Computed values

Compound  Functional  Remark  Migration energy of the Ag–vacancy pair on Cu sites along [001] [eV]  Migration energy of the Ag–vacancy pair on Cu sites along [1-30] [eV]
Ag migration along the Σ5 (310)[001] symmetric tilt grain boundary in fcc Cu  GGA-PBEsol  the same calculation in r2SCAN missed its lab check  1.16  1.34